First-principles data

According to r2SCAN+rVV10, CO adsorbed on fluorinated anatase TiO2(001), with 4.7 terminal F per nm² (coverage 0.78 per nm², intact) (remark: not checked against measurements; the real surface's reconstruction is left out) has a binding energy to the surface (negative if bound) of -0.28 eV. According to vdW-DF2, CF2 adsorbed on bare Ru(10-10) (coverage 1.09 per nm², intact) (remark: the same calculation in r2SCAN+rVV10 missed its lab check; at best metastable, as a reacted form is lower in r2SCAN+rVV10) has a binding energy to the surface (negative if bound) of -2.14 eV. According to optB88-vdW//rev-vdW-DF2, HCl adsorbed on the O-precovered (7.2 nm⁻²), Si-terminated (112) surface of tetragonal WSi₂ (1.24 nm² cell) (remark: the same calculation in rev-vdW-DF2 missed its lab check on clean surfaces; the surface itself rearranges; the layer rearranges into a lower form than its reference; the layer has a lower arrangement that the search missed; the search may have missed a lower arrangement of the layer; may include a further rebuilding of the surface) has a ΔE_ads (negative for stable adsorption) of -0.24 eV and a weakening of adsorption relative to the clean surface (positive if weaker) of 0.06 eV. At the rev-vdW-DF2 level, SiH₃CH₃* on Si-terminated Mo₃Si(110) precovered by PF₃* at 3.7 nm⁻² (1.35 nm² cell) (remark: this method missed its lab check on clean surfaces; the layer rearranges into a higher form than its reference, and a lower one may exist) shows a ΔE_ads (negative for stable adsorption) of -0.97 eV and a weakening of adsorption relative to the clean surface (positive if weaker) of 0.46 eV.